Simulation summary

| crystal | space group | functional | remark | ω_max(Γ) [cm^-1] |
|---|---|---|---|---|
| CaTa2O6 | #123 | DFT (r2SCAN) | without LO-TO splitting | 925 |